First-principles data

r2SCAN+U run on monoclinic Mn3SnO6 (Pc) finished: electron density of states mass = 2.1 m_e, effective density of conduction states at 300 K = 7.9e+19 per cm³, distance to the next conduction band of its spin = 0.53 eV, hole mass = 6.0 m_e, hole density of states mass = 7.6 m_e, effective density of valence states at 300 K = 5.3e+20 per cm³
r2SCAN+rVV10 run on CuC3N2H4Cl3 (P-1) finished: electrons per atom (filled shells, Cu 3d) = 9.4, band centre from the valence band top (filled shells, Cu 3d) = -1.93 eV, electrons per atom (filled shells, C 2p) = 2.7, band centre from the valence band top (filled shells, C 2p) = -5.46 eV, electrons per atom (filled shells, N 2p) = 3.1, band centre from the valence band top (filled shells, N 2p) = -6.80 eV
DFT (r2SCAN) run on ScMg7 (I4/mmm) (remark: metallic, and in good metals electrons carry most of the heat) finished: bulk over shear modulus = 2.41, longitudinal sound speed = 5.79 km/s, transverse sound speed = 2.99 km/s, mean sound speed = 3.35 km/s, Debye temperature = 352 K, minimum lattice thermal conductivity = 0.82 W/(m K)
DFT (r2SCAN) run on orthorhombic PtGeTe (Pca21) finished: formation energy = -0.49 eV/atom
DFT (r2SCAN) run on CaScNi2Al4 (Amm2) finished: resistivity times mean free path along worst axis = 19.4 ×10⁻¹⁶ Ω m²
hybrid DFT (HSE06) run on RbMnHfS3 (Cmcm) finished: computed gap of one spin = 2.09 eV
DFT (r2SCAN) run on Y4As2PSe (P2/m) finished: mean Bader basin volume (Y) = 15.5 Å³, mean Bader basin volume (As) = 33.1 Å³, mean Bader basin volume (P) = 32.1 Å³, mean Bader basin volume (Se) = 31.8 Å³
DFT (r2SCAN) run on NaIrAs (P4/nmm) finished: nearest neighbours (Ir–As) = 2.48 Å, nearest neighbours (Na–As) = 3.02 Å
r2SCAN+U run on triclinic V5O12 (P1) finished: volume = 11.0 Å³/atom
r2SCAN+U run on hexagonal strontium nickelate finished: distance to the next valence band = 0.26 eV
DFT (r2SCAN) run on tetragonal Mo2CrGe (P42/mmc) finished: quadrupole coupling size (Cr) = 5.26 MHz, highest NQR line (Cr) = 2.63 MHz, field gradient Vzz (Ge) = 4.90 ×10²¹ V/m², field gradient's asymmetry (Ge) = 0.45, quadrupole coupling size (Ge) = 23.2 MHz, highest NQR line (Ge) = 3.80 MHz
r2SCAN+rVV10 run on monoclinic BaPtBi (C2/m) finished: interband ε2 (3 eV) = 7.5, interband ε2 (5 eV) = 7.2
r2SCAN+rVV10 run on BiS (Pnma) finished: elastic constant (C11) = 35.5 GPa, elastic constant (C12) = 15.1 GPa, elastic constant (C13) = 19.1 GPa, elastic constant (C22) = 55.6 GPa, elastic constant (C23) = 36.0 GPa, elastic constant (C33) = 40.6 GPa
r2SCAN+U run on PrMnGeO5 (P-1) finished: bulk modulus = 130 GPa
r2SCAN+rVV10 shifted to the HSE06 gap run on Ga3ZrCl7 (Cm) finished: onset of direct absorption at 1 per μm = 3.17 eV, computed onset above band gap = 0.06 eV, onset of direct absorption at 10 per μm = 3.40 eV, direct absorption at 589 nm = 0.00 per μm, efficiency of an ideal solar cell 0.5 μm thick by direct absorption = 2.9 %
r2SCAN+U run on triclinic LiCa2Mn2Si5O14(OH) (P-1) finished: quadrupole coupling size (H) = 0.103 MHz, highest NQR line (H) = 0.082 MHz